First-principles data

Formula, Symmetry, System, Method, Remark, Result
GaAs, -, "Be–vacancy complex (Be_Ga–Vac_As), charge +1, spin 1/2, about Cs symmetry, nucleus: As with 4 Ga at 2.45 to 2.46 Å, 6.19 Å from the atom with the most spin", DD-PBE0 on HSE06 geometries, this charge is never the stable one, ⁷⁵As NQCC -4.50 MHz; spin density integrated over the atom's Voronoi cell 0.013 electrons
InGaZnO4, P2/m, "N on O's site next to N on O's site, Ga and Zn ordered in rows, charge -1, spin 1/2, on the O site with 2 Ga and 2 Zn at a mean 2.03 Å and the O site with 2 Ga and 2 Zn at a mean 2.03 Å, about C1 symmetry, nucleus: In with 6 O at 2.15 to 2.22 Å, 3.23 Å from the atom with the most spin", HSE06, the isotropic part lacks core polarization, smallest-magnitude principal component of the indium-115 hyperfine interaction -25.6 MHz; intermediate-magnitude principal value of the ¹¹⁵In hyperfine tensor -25.8 MHz; principal ¹¹⁵In hyperfine coupling constant of largest magnitude -26.4 MHz
the aqueous cleavage of the Si-N bond of SiF3-NHSi(OH)3 (a cluster model of silicon nitride) by acid hydrolysis with H3O⁺, -, "3 further explicit waters, etchant at 1 mol/L, associative path", r2SCAN-D4/SMD//B3LYP-D4, this method missed its lab check, ΔG(separated reactants → adduct IM3) at 25 °C 1.6 kJ mol⁻¹; TS4 Gibbs energy ΔG referenced to the separate reactants at 25 °C (Si–N bond rupture) 17.0 kJ mol⁻¹; ΔG of the product complex vs. separated reactants (25 °C) -35.0 kJ mol⁻¹
CHCCCO* fragmentation step giving CHCC* + CO* on an Ir(100) slab, -, -, rev-vdW-DF2, not checked against measurements, "energy change of the surface reaction, each species adsorbed on its own -0.63 eV"
"In-Ga-Zn oxide (amorphous, 1:1:4 metal atomic ratio)", -, "Ga atom (bonded to 4 O at 1.83 to 1.88 Å) (the higher in coupling of 2 such), pristine structure from quench run 5", r2SCAN with semicore states, such values missed their lab check; a learned potential made the glass, ⁷¹Ga QCC (C_Q) 16.8 MHz
aqueous oxidation of the Si-C bond of Si(OH)2F-CH3 (a cluster model of a low-k organosilicate) by peracetic acid, -, "with 3 extra water molecules treated explicitly, 1 mol L⁻¹ etchant, oxidation via a multistep mechanism", ωB97M-V/SMD//B3LYP-D4, "this method missed its lab check; B3LYP-D4 and ωB97M-V disagree, so the saddle may be misplaced; probably too high, as this functional overestimates saddles with a long O-O bond", gas-phase electronic term ΔE‡_gas of the Gibbs energy of activation at 25 °C 77.7 kJ mol⁻¹; implicit solvation contribution to the free energy barrier at 25 °C 6.7 kJ mol⁻¹; ΔZPVE term in ΔG‡ (25 °C) 9.9 kJ mol⁻¹; thermal enthalpy correction to ΔG‡ (excluding ZPE) at 25 °C -5.2 kJ mol⁻¹; −TΔS contribution to ΔG‡ at 25 °C 63.0 kJ mol⁻¹
reaction of RuF5 with CH3OH to form Ru(CH3O)F4 and HF in the gas phase, -, -, transition-state theory with Eckart tunneling on ωB97M-V//ωB97X-D3(BJ), "this method missed its lab check on rates; in ωB97M-V at 300 °C it's limited by collisions, so only an upper bound; overstated, as the saddle lies below the reactants", high-pressure-limit log₁₀(reaction efficiency per collision) at 100 °C 0.0; high-pressure-limit log₁₀(reaction efficiency per collision) at 200 °C 0.0; high-pressure-limit log₁₀(reaction efficiency per collision) at 300 °C 0.0; high-pressure-limit log₁₀(reaction efficiency per collision) at 400 °C 0.0
bare m-HfO2(-111) surface, -, "surface Hf atom (bonded to 5 O, and to Cl of the adsorbate; 0.7 Å below the adsorbate-free surface's top heavy atom) beside the adsorbed product of the step SiCl3* → SiCl2* + Cl* (earlier: Si2Cl6 dissociates at its bond to SiCl3; SiCl3 = trichlorosilyl), adsorbed at an areal density of 0.76/nm²", PBEsol ΔSCF on r2SCAN+rVV10 geometries, "its lab check passed, but had no case like this; its calibration, in a metal, may not carry over; the product may have lower forms; less sure for a transition metal in a compound", "Hf 4f7/2 core ionization energy (relative to the vacuum level of the surface with no adsorbate, calibrated using one experimental peak) 21.10 eV"
cubic Y2O3, Ia-3, "Al–N complex (Al_Y–N_O), q = +3, 6-fold coordinated Y site, host Y–O bond lengths 2.25–2.33 Å", r²SCAN, -, net Bader charge of one oxygen atom located 2.0 Å from the centre of the defect -0.98 e; net Bader charge of one oxygen atom located 2.1 Å from the centre of the defect -0.96 e; net Bader charge of one oxygen atom located 2.3 Å from the centre of the defect -1.57 e; net Bader charge of one oxygen atom located 2.6 Å from the centre of the defect -1.57 e; net Bader charge of one yttrium atom located 3.0 Å from the centre of the defect 2.17 e; net Bader charge of one oxygen atom located 3.0 Å from the centre of the defect -1.56 e
clean InP(110) slab, -, "band of the antisymmetric deformation of CH3 bonded to Si (mixed with the antisymmetric deformation of CH3 bonded to N; 7 modes per cell) at the reacting site after the step SiMe3(NMe2) → SiMe3* + NMe2*, supercell cross-section 1.5 nm²", r2SCAN+rVV10, the product may have lower forms, intensity-weighted mean harmonic frequency 1434 cm^-1; harmonic band position after H → D exchange 1034 cm^-1
alpha-Al2O3, R-3c, "Mg on Al's site next to N on O's site, charge 0, spin 1, about C1 symmetry, nucleus: Al with 5 O at 1.83 to 1.96 Å and 1 N at 1.93 Å, 1.93 Å from the atom with the most spin", DD-PBE0 on HSE06 geometries, -, aluminum-27 nuclear quadrupole coupling eQV_zz/h -3.20 MHz; spin density integrated over the atom's Voronoi cell 0.003 electrons
"Si2H6 adsorbed on fluorinated rutile TiO2(110), with 5.2 terminal F and 5.2 bridging F per nm²", -, "coverage 0.87 per nm², intact", rev-vdW-DF2//r2SCAN+rVV10, "not checked against measurements; depends on the slab's thickness; the surface is metastable, as it has a lower form; at best metastable, as a reacted form is lower in r2SCAN+rVV10", adsorption energy E_ads (negative = exothermic) -0.23 eV
β-Si3N4(0001) with 6.0 NH2 and 6.0 NH per nm², -, "band of the Si-N stretch of NH2 bonded to Hf and Si (4 modes per cell) at the reacting site before the step N-H* + N-HfCl3* → (N)2HfCl2* + HCl (earlier: HfCl4 binds at N-H and loses Cl as HCl), 1.5 nm² cell", r2SCAN+rVV10, not checked against measurements, "infrared intensity I_⊥ (per cell, field perpendicular to the surface plane) 180 km/mol"
Cu substituting for Al at the coincidence interface of RuAl(110) with Ta-terminated WC-type TaN(0001), -, "one solute atom per 1.51 nm², matched at 6:10 surface cells, rotated by 24.7°, TaN strained by 1.6% and -0.5%", PBEsol, "the same calculation in r2SCAN missed its lab check; an idealized interface, with no sites tried inside the TaN; the conductor would break within itself first", "Δ(2γ_int) per solute atom in the Rice-Wang model, solute on the TaN fracture surface (negative = embrittling) 1.53 eV"
rutile-type GeO2(110) slab with 3.7 HCl per nm² adsorbed on its originally bare surface, -, 1.07 nm^2 surface supercell, HSE06//r2SCAN+rVV10, sensitive to the slab's thickness, HOMO level of the slab's upper half relative to vacuum -8.40 eV; LUMO energy of the top half of the slab with respect to the vacuum level -4.58 eV
pseudomorphic Al0.25Ga0.75N on GaN(0001), -, "N vacancy (charge +3; 3.6 Å into the GaN from the interface at the N face (000-1) of GaN; nearest its centre are Ga at 2.4 Å, Ga at 2.4 Å and Ga at 2.4 Å) in a stack", PBEsol on HSE06 geometries, atoms' shifts narrowly missed their lab check; one small model of the interface; the alloy is an ordered stand-in, "defect-induced ΔE_B(Ga 2p) (initial state, averaged over 3 atoms 2.4 Å from the defect center) 1.91 eV; initial-state contribution to the defect-induced Ga 2p binding-energy shift of an atom 2.5 Å from the defect's center 1.69 eV; initial-state N 1s CLS due to the defect, average of 2 atoms at r = 3.2 Å from the defect center, the 3rd highest of 3 sets at that distance 1.14 eV; defect-caused initial-state shift of the N 1s binding energy averaged over the 7 atoms 3.2 Å from the defect's center that form the 2nd highest-valued of 3 sorts there 1.27 eV; initial-state N 1s binding-energy shift caused by the defect (mean over 2 atoms 3.2 Å from the defect's centre, the highest in value of 3 sorts there) 1.31 eV; initial-state contribution to the defect-induced Ga 2p binding-energy shift of an atom 3.2 Å from the defect's center 1.15 eV"
monoclinic Ga2O3, -, "Ti–vacancy complex (Ti_Ga–Vac_O), 6 O around the Ga site (mean 2.00 Å) and 4 Ga around the O site (mean 2.01 Å), M = 1 μ_B for charge +2, 0 μ_B for charge +1, charge +1 in its metastable form", HISS, "one charge is never the lowest (negative U); it has rearranged away from the named sites; the pair isn't bound at some charges; the carrier changes its orbital on the way; one vibration describes it poorly; the host also self-traps holes; from an extrapolated curve; such barriers missed their lab check, and real ones can be far lower", "activation barrier for capture of a hole at charge +1, Marcus model 0.13 eV"
AuAl2, Fm-3m, "freestanding 0.35 nm (111) film, 3 atomic planes, Al termination top and bottom, bulk-truncated d_12(Al–Au) = 0.87 Å, 300 K, I ∥ [1-21]", PBEsol on rescaled r2SCAN geometries, not checked against measurements, ballistic electrical conductance per unit width with a rigid -0.2 eV shift of the Fermi level 4.55 G₀/nm; ballistic electrical conductance per unit width with a rigid -0.1 eV shift of the Fermi level 4.53 G₀/nm; ballistic electrical conductance per unit width with a rigid +0.1 eV shift of the Fermi level 4.32 G₀/nm; ballistic electrical conductance per unit width with a rigid +0.2 eV shift of the Fermi level 3.78 G₀/nm
amorphous Zn2SiO4, -, "reaction Zn-O + HCl → Zn-Cl + H-O of one molecule with one Zn-O bond, at one 3.36 Å bond picked for a low transition state, with the attacked Zn bonded to 3 O, and the leaving O to 1 Si and 2 Zn at angles of 64°, 113° and 139° to the bond, in the product", r2SCAN+rVV10, a learned potential made the glass; other bonds change too; the molecule falls apart with no barrier; the attacked bond doesn't fully break, Bader charge on the attacked Zn atom 1.30 e; Bader charge of the leaving oxygen -1.49 e; Bader charge on the Cl atom of the molecule -0.63 e; net atomic charge of the transferred H from Bader analysis 0.69 e
bare NiAl(110), -, "ordered monolayer of the carboxylic acid C7HF5O2 (R-COOH → RCOO* + ½ H2, R = pentafluorophenyl), 4.33 molecules per nm², 2 per cell", optB88-vdW on rev-vdW-DF2 geometries, this kind of calculation missed its lab check; such changes were mostly too negative; noisy by about 0.05 eV, work function shift ΔΦ on coating -0.08 eV
cubic dysprosium oxide, -, "ruthenium atom occupying a dysprosium lattice site, at the 8a Wyckoff position with 6 O nearest neighbours, average distance 2.28 Å", DD-RSH-CAM, -, zero-phonon line energy E_ZPL for capture of a hole by the defect with charge 0 3.73 eV; Franck–Condon relaxation energy on hole trapping by the 0 charge state 0.96 eV; average phonon energy for hole capture in charge state 0 69 meV; lower bound on the Huang–Rhys factor S for hole capture in charge state 0 13.9; classical NMP hole-capture barrier (initial charge state 0) 2.01 eV; emission peak energy for radiative hole capture in charge state 0 2.77 eV
BP (F-43m) with C on 1.56% of the B sites (6.7×10²⁰ cm⁻³), -, "periodic array of neutral dopants, at the undoped r2SCAN lattice, no spin-orbit coupling", TASK on r2SCAN geometries, not checked against measurements, Fermi level relative to the conduction band minimum in the rigid-band model of the undoped host with the same number of electrons 0.199 eV; D(E_F) for rigid bands of the pure host at matched electron density 4.9e+21 per eV per cm³
"GaN(10-10), with one NH2 on each top Ga and one H on each top N", -, "band of the Hf-Cl stretch of Cl bonded to Hf (one mode per cell) at the reacting site after the step N-H* + HfCl4 → N-HfCl3* + HCl, 1.0 nm² cell", PBEsol, "not checked against measurements; the product may have lower forms; rough, from few k-points", per-cell infrared absorption intensity summed over x and y in the surface plane 12 km/mol
Y atom inserted into amorphous Zr2Al2O7, -, "net charge +3, Fermi energy at midgap, cell average over ground-state sites", r²SCAN, not checked against measurements; a learned potential made the glass, solution energy referenced to bulk Y -4.58 eV; formation energy with μ_Y set to the energy of an isolated Y atom -8.69 eV